Calculated properties

[mBEEF] YZr3 (space group P63/mmc) (remark: doubtful: it includes the strain energy of another functional's geometry): enthalpy of formation = 0.06 eV atom⁻¹
[PBEsol] intermetallic WNi3Zn2 (space group P4/mmm): enthalpy of formation = -0.18 eV atom⁻¹
[BEEF-vdW] V5Co8 (space group R-3m) (remark: doubtful: it includes the strain energy of another functional's geometry): enthalpy of formation = -0.04 eV atom⁻¹
[optB88-vdW] NaPbIrH6 (sodium lead iridium hydride) (space group F-43m) (remark: doubtful: it includes the strain energy of another functional's geometry): enthalpy of formation = -0.17 eV atom⁻¹
[HSE06+D3(BJ)] HfTe (hafnium telluride) (space group P4/nmm), two-dimensional crystal, 1 layer (remark: doubtful: it includes the strain energy of another functional's geometry): enthalpy of formation = -0.62 eV atom⁻¹
[r2SCAN] intermetallic Eu5Pd2 (space group C2/c) (remark: doubtful: it includes the strain energy of another functional's geometry): enthalpy of formation = -0.50 eV atom⁻¹
[vdW-DF2] Hf5Se6Te4 (space group Cm) (remark: doubtful: it includes the strain energy of another functional's geometry): enthalpy of formation = -1.06 eV atom⁻¹
[r2SCAN] ordered Ca4Mg1.5Zn1.5 (space group Amm2): enthalpy of formation = -0.10 eV atom⁻¹
[TPSS] SrPt4Sb4P2 (space group Cc) (remark: doubtful: it includes the strain energy of another functional's geometry): enthalpy of formation = -0.57 eV atom⁻¹
[r2SCAN] intermetallic Ru5Ir (space group P-62m): enthalpy of formation = -0.04 eV atom⁻¹
[HSE06] SrMg2O3 (strontium magnesium oxide) (space group Immm): enthalpy of formation = -2.72 eV atom⁻¹
[mBEEF] RbKScSbTe4 (space group P2/m): enthalpy of formation = -1.01 eV atom⁻¹
[OFR2] InCu3O2 (indium copper oxide) (space group Ibam) (remark: doubtful: it includes the strain energy of another functional's geometry): enthalpy of formation = -0.46 eV atom⁻¹
[rev-vdW-DF2] titanium tritelluride (TiTe3) (space group P21/m): enthalpy of formation = -0.51 eV atom⁻¹
[r2SCAN] ordered Mg0.75Zn0.25Au (space group P4/mmm): enthalpy of formation = -0.52 eV atom⁻¹
[r2SCAN] intermetallic Ti3Ga (space group Pmmn): enthalpy of formation = -0.35 eV atom⁻¹
[PBEsol] intermetallic FeNi5 (space group P4/mmm): enthalpy of formation = -0.02 eV atom⁻¹
[r2SCAN+SOC] intermetallic Ti2WRu (space group P4/mmm): enthalpy of formation = -0.38 eV atom⁻¹
[PBEsol] SnGe2SiTe4S4 (space group P2): enthalpy of formation = -0.19 eV atom⁻¹
[r2SCAN] Y4Zr3O12 (yttrium zirconium oxide) (space group P-1): enthalpy of formation = -3.91 eV atom⁻¹
[r2SCAN] intermetallic Fe3CoNi3 (space group R3m): enthalpy of formation = 0.02 eV atom⁻¹
[r2SCAN] intermetallic Sc4IrNi2 (space group R-3m): enthalpy of formation = -0.61 eV atom⁻¹
[LDA] LaY3S6 (lanthanum yttrium sulfide) (space group P21/m) (remark: doubtful: it includes the strain energy of another functional's geometry): enthalpy of formation = -2.30 eV atom⁻¹
[BEEF-vdW] intermetallic Zr5Cu2Al (space group I4/mmm) (remark: doubtful: it includes the strain energy of another functional's geometry): enthalpy of formation = -0.21 eV atom⁻¹